DFT results

Measurements on Rb (Im-3m) find a C44 of 1.7 GPa (bcc, 298 K). Within revPBE+D3, cubic Rb (rubidium) (space group Im-3m, #229) is found to have a single-crystal elastic constant C33 of 3.3 GPa, a single-crystal elastic constant C44 of 2.2 GPa and a single-crystal elastic constant C66 of 2.2 GPa. CoNiPd4 (space group C2/m) was studied in r2SCAN, where its abs(CQ) for Ni equals 5.68 MHz and its highest nuclear quadrupole resonance frequency of nickel equals 3.07 MHz. LaAu3(CN)6·3H2O (space group P63/mcm) was studied in r²SCAN+rVV10, where its zz component of the Au electric-field-gradient tensor in its principal axis system equals -81.8 ×10²¹ V/m² and its asymmetry parameter of the electric field gradient at Au equals 0.14. Within r²SCAN with spin–orbit coupling, tetragonal MnRh4AuGa2 (space group P4/mmm, #123) is found to have a MAE/V of 1.40 MJ/m³, a magnetocrystalline anisotropy energy of 1.0 meV per magnetic atom, a μ₀H_K of 6.2 T, a magnetic hardness parameter of 2.34 and a theoretical maximum energy product of 64 kJ/m³. Within r²SCAN with spin–orbit coupling, tetragonal VFe2Pt (space group P4/mmm, #123) is found to have a MAE/V of 1.79 MJ/m³, a magnetocrystalline anisotropy energy of 0.20 meV per magnetic atom, a μ₀H_K of 7.1 T, a magnetic hardness parameter of 2.37 and a theoretical maximum energy product of 80 kJ/m³. monoclinic RbK2CrF8 (space group P2/m, #10) was studied in r²SCAN+U, where its valence band edge splitting ΔEv between spin channels equals 1.28 eV and its opposite-spin conduction band edge above the CBM equals 0.03 eV. The 197Au Mössbauer parameters of orthorhombic Na4CoAuO5 (space group Cmcm, #63) was studied in r2SCAN, where its quadrupole splitting ΔEQ of Au equals 2.28 mm/s, its zz component of the Au electric-field-gradient tensor in its principal axis system equals 20.6 ×10²¹ V/m² and its asymmetry parameter of the electric field gradient at Au equals 0.52. monoclinic Cs2UMo3O12 (space group P2/c, #13) was studied in r²SCAN+U, where its volume magnetization μ0M equals 0.079 T.